According to PBEsol ΔSCF on HSE06 geometries, a Si atom (bonded to 1 O at 1.64 Å, 2 Si at 2.33 to 2.35 Å and 1 Ge at 2.39 Å; bonded to the added O; 1.0 Å into the Si0.75Ge0.25 from the interface) at a Si dangling bond (backed by two Si and one Ge, a model of the Pb1 centre) with added OH (charge 0; 0.2 Å into the amorphous SiO2 from the interface) in a stack of SiO2 on Si0.75Ge0.25(001) strained to Si (remark: atoms' shifts narrowly missed their lab check; one small model of the interface; the alloy is an ordered stand-in; the frozen core made Si's shifts 12% too large in test molecules) has a Si 2p CLS vs. the mean BE in the defect-free Si0.75Ge0.25 interior of 0.57 eV, an initial-state Si 2p CLS vs. the mean line of the defect-free Si0.75Ge0.25 interior of 0.15 eV and a final-state contribution to the Si 2p binding-energy shift relative to the mean line inside defect-free Si0.75Ge0.25 of 0.42 eV.
According to r²SCAN ΔSCF on r²SCAN+rVV10 geometries, a surface O atom (bonded to 3 Al; accepting an H bond from O; 2.3 Å below the adsorbate-free surface's top heavy atom) beside intact adsorbed acetic acid on Al2O3(0001) (α phase, hydroxylated, terminal OH: 5.1 nm⁻², bridging OH: 5.1 nm⁻²) (coverage 0.73 per nm²) (remark: a bond of the surface opens) has a BE(O 1s) relative to E_vac of the surface prior to adsorption (single-line experimental calibration) of 536.40 eV, an oxygen 1s core-electron binding energy shift (ΔCEBE) from the same level in the substrate of -0.12 eV, an O 1s CLS in the initial-state approximation, relative to the substrate peak of -0.30 eV and an O 1s final-state shift vs. the substrate line of 0.18 eV.
At the r²SCAN+rVV10 level, one Ar atom in amorphous MgSiO3 network (at one cell's bottleneck, in a ring of 3 Mg, 3 Si and 6 O atoms, centred 1.05 Å from the nearest atom of the undisturbed glass, closest contact Ar to Mg 2.29 Å, at the transition state) (remark: a learned potential made the glass; bonds of the glass change; a lower path may be missing) shows a largest harmonic wavenumber of the guest species with the host immobilized of 340 cm^-1 and a harmonic vibrational frequency of the guest's 2nd highest mode with the glass atoms frozen of 230 cm^-1.
According to r²SCAN+rVV10, a 6-atom Co cluster on bare rutile TiO2(110) (unreacted with the surface) (remark: this method missed its lab check; depends on the slab's thickness) has a heaped or upright minus flat-lying energy difference of 0.04 eV.
According to LDA on r²SCAN+rVV10 geometries, a short-circuited Pt(111)/Hf0.5Zr0.5O2(111)/Pt(111) capacitor with the film in the ferroelectric Pca2_1 phase (6 cation planes thick, ordered alloy, fcc Pt strained to fit the film, abrupt single-domain model, polarization counted from cubic fluorite, with Al in place of all the outermost cations and 1/2 O removed for each outermost cation at its top interface, at the bottom electrode) (remark: the same calculation in r2SCAN+rVV10 missed its lab check; an electrode reconstructed; includes any change in the interface's bonding) has a change in electron barrier height on polarisation reversal (pointing away from the electrode minus towards it) of 0.10 eV.
At the r²SCAN ΔSCF on HSE06 geometries level, an Al atom (bonded to 3 O at 1.81 to 1.91 Å and 1 Al at 2.48 Å; 1.9 Å from the defect's centre; 5.0 Å into the amorphous Al2O3 from the interface at the C face (000-1) of 4H-SiC) at an O vacancy (charge 0; 5.3 Å into the amorphous Al2O3 from the interface at the C face (000-1) of 4H-SiC) in a stack of 4H-SiC(0001) with an overlayer of Al2O3 (remark: atoms' shifts narrowly missed their lab check; one small model of the interface; the frozen core made Al's shifts 12% off in test molecules) shows an Al 2p binding energy shift with respect to the same atom without the defect of -1.57 eV.
According to PBEsol, magnesium grain boundary diffusion in fcc rhodium at the Σ9 (221)[1-10] symmetric tilt GB (remark: the same calculation in r2SCAN missed its lab check) has an energy difference between substitutional Mg and the most stable state of Mg there of 0.00 eV, an energy of substitutional Mg paired with an Rh-site vacancy, relative to the lowest-energy Mg state there of 0.50 eV and a relative energy of the Mg interstitial or interstitialcy, referenced to the most stable Mg state there of 1.94 eV.
According to r2SCAN, a Zn atom (bonded to 5 O; to 4 O without the defect; 3.67 Å from the defect) at interstitial H (charge -1; as H on metal; nearest metals Zn at 1.6 Å, Ga at 2.2 Å, Ga at 2.6 Å, Ga at 3.0 Å and Zn at 3.1 Å) in amorphous In-Ga-Zn oxide (In:Ga:Zn = 1:1:4) (remark: such values missed their lab check; a learned potential made the glass; usually not the lowest form at this charge; includes a lasting rearrangement of the glass) has a ⁶⁷Zn NMR quadrupolar coupling parameter C_Q of 8.6 MHz and an electric field gradient asymmetry parameter of 0.80.